Within PBEsol+DMFT, Ag3NaS4Ti (space group No. 215) is found to have a largest lasting moment of a d shell in the paramagnet of 0.000 μB and a largest instantaneous moment of a d shell of 1.503 μB.
Within PBEsol+DMFT, L12 MnNi3 (space group No. 221) (uniaxial [001] strain of +2%, laterally clamped) is found to have a largest lasting moment of a d shell in the paramagnet of 3.488 μB and a largest instantaneous moment of a d shell of 3.659 μB.